an O vacancy with added 2 F near the interface of amorphous HfO2 on amorphous SiO2, 5.5 Å into the amorphous SiO2 from interface 1; HISS (remark: one site in one model; shallow levels aren't counted); stable charge state across the a-HfO2 band gap 0.00 e